First-principles data

Cu2HgO4 [Pbcm, #57] by r2SCAN => volume 11.5 Å³/atom
Sc2Te2Se [C2/c], neutral Se vacancy, Se-rich by r2SCAN+rVV10 => formation energy 4.61 eV